Simulation summary

| Formula | Symmetry | System | Functional | Result |
|---|---|---|---|---|
| SnGe2N4 | Imma | - | r2SCAN+rVV10 | hole effective mass mh* harmonically averaged over directions 0.707 m_0 |
| Sb4Se3Te3 | Pmn21 | ε_biax = +0.5% in the (010) plane | PBE+D3(BJ) | hole effective mass mh* harmonically averaged over directions 0.735 m_0; energy relative to the unstrained structure 0.312 meV per atom; direction-averaged in-plane stress σip (positive for tension) 0.368 GPa |